At the r²SCAN+U level, Ca2NiV2O9 (P-1) shows a shear modulus of elasticity of 36 GPa and a Young's modulus of 94 GPa.
According to r²SCAN+rVV10, Hg2Cd2TeSe3 (C2) has a shear modulus of elasticity of 13 GPa and a Young's modulus of 37 GPa.
At the r2SCAN meta-GGA level, W9Tc11Zn3Si37 (P4mm) shows a shear modulus of elasticity of 174 GPa and a Young's modulus of 416 GPa.
According to r2SCAN meta-GGA, ZnBeSiO4 (R3) has a shear modulus of elasticity of 64 GPa and a Young's modulus of 170 GPa.
At the r2SCAN meta-GGA level, ScH2Br (P21/c) shows a shear modulus of elasticity of 12 GPa and a Young's modulus of 29 GPa.
According to r2SCAN meta-GGA, Ir19Al14Si28 (I4/mmm) has a shear modulus of elasticity of 79 GPa and a Young's modulus of 209 GPa.
At the r2SCAN meta-GGA level, Ba5Pt2Ga2O5 (P4/nmm) shows a shear modulus of elasticity of 32 GPa and a Young's modulus of 86 GPa.
According to r²SCAN+U, NiAl2SiO6 (R3) has a shear modulus of elasticity of 150 GPa and a Young's modulus of 375 GPa.
According to r2SCAN meta-GGA, PdPtSi2 (Pmn21) has a shear modulus of elasticity of 76 GPa and a Young's modulus of 200 GPa.
According to r2SCAN meta-GGA, Zr6MnBi2 (P-62m) has a shear modulus of elasticity of 51 GPa and a Young's modulus of 132 GPa.
At the r2SCAN meta-GGA level, Eu4ZrN4 (R-3m) shows a shear modulus of elasticity of 25 GPa and a Young's modulus of 66 GPa.
At the r²SCAN+D4 level, ScSb4Te2 (R-3m) shows a shear modulus of elasticity of 18 GPa and a Young's modulus of 47 GPa.
At the r2SCAN meta-GGA level, NiAs-type MgTe (P63/mmc) shows a shear modulus of elasticity of 24 GPa and a Young's modulus of 62 GPa.
At the r²SCAN+rVV10 level, Ge3Ir2Te3 (R-3) shows a shear modulus of elasticity of 71 GPa and a Young's modulus of 176 GPa.
At the r2SCAN meta-GGA level, Mg4CdS5 (I-4m2) shows a shear modulus of elasticity of 20 GPa and a Young's modulus of 54 GPa.
At the r2SCAN meta-GGA level, Fe3CoB8 (Pm) shows a shear modulus of elasticity of 220 GPa and a Young's modulus of 535 GPa.